First-principles data

Task: estimate the r2SCAN+rVV10 result for SnAgSi2Te6 (space group C2/c, monoclinic).
Answer: Vzz(Ag) -12.3 ×10²¹ V/m², (Vxx − Vyy)/Vzz at the Ag site 0.16, Vzz(Sn) -2.52 ×10²¹ V/m², (Vxx − Vyy)/Vzz at the Sn site 0.21, Vzz(Si) -0.32 ×10²¹ V/m² and (Vxx − Vyy)/Vzz at the Si site 0.84

Q: What does r2SCAN meta-GGA give for Ga5Co6Sc (space group Cmmm, orthorhombic)?
A: The Vzz(Sc) is -0.06 ×10²¹ V/m², the (Vxx − Vyy)/Vzz at the Sc site is 0.70, the absolute value of the nuclear quadrupole coupling constant of scandium is 0.333 MHz and the max. NQR freq. (Sc) is 0.068 MHz.

Q: What does r2SCAN meta-GGA give for CuLuCaSe2S (space group Cmcm, orthorhombic)?
A: The Vzz(Se) is 8.04 ×10²¹ V/m², the (Vxx − Vyy)/Vzz at the Se site is 0.16, the Vzz(S) is 3.85 ×10²¹ V/m², the (Vxx − Vyy)/Vzz at the S site is 0.78, the absolute value of the nuclear quadrupole coupling constant of sulfur is 6.45 MHz and the max. NQR freq. (S) is 3.54 MHz.

Task: estimate the r2SCAN+U result for Sr6YMnB6O18 (space group P-1, triclinic).
Answer: Vzz(Y) 4.27 ×10²¹ V/m², (Vxx − Vyy)/Vzz at the Y site 0.88, Vzz(Mn) -5.66 ×10²¹ V/m², (Vxx − Vyy)/Vzz at the Mn site 0.24, absolute value of the nuclear quadrupole coupling constant of manganese 45.2 MHz and max. NQR freq. (Mn) 13.4 MHz